Calculations on a Sb_{Si} center (next to 4 Si) in tetragonal Ge2Si5Sn [I-42m] (substituted fraction x = 1/25) with optB88-vdW yield an energy of substitution of 1.30 eV.